Calculated properties

When Ga on As's site near the interface of Al2O3 on As-terminated GaAs(001) (3.4 Å into the GaAs from interface 2, the lower As-terminated (001) face of GaAs against Al2O3, at a site bonded to 4 Ga) is calculated with TASK (remark: one site in one model; shallow levels aren't counted), the stable charge with the Fermi level at the VBM of GaAs is 0.00 e and the stable charge with the Fermi level at the CBM of GaAs is -2 e.